With transition-state theory on rev-vdW-DF2//r2SCAN+rVV10, we obtain for bis(cyclopentadienyl)ruthenium adsorbed on a full inhibitor layer of (dimethylamino)trimethylsilane (bound by SiMe3(NMe2) + H* → SiC3H9* + C2H7N; 0.7 per nm²) on methylated amorphous SiO2 (a model of SiOCH), with 2.8 Si-CH3 and 1.4 OH per nm² (1.45 nm² cell) (remark: not checked against measurements; one patch of a glass that a learned potential made; the slab may have a lower form; with estimated vibrations) an activation energy for molecular desorption from the Arrhenius equation at 250 °C of 0.45 eV, a 150 °C rate constant for desorption as the intact molecule, as log10(k/s⁻¹) of 11.0, a 250 °C rate constant for desorption as the intact molecule, as log10(k/s⁻¹) of 12.0 and a 350 °C rate constant for desorption as the intact molecule, as log10(k/s⁻¹) of 12.7.